[r2SCAN+rVV10] Ag₂HgSiTe₄ (space group I4̄2m, No. 121): calculated band gap = 0.23 eV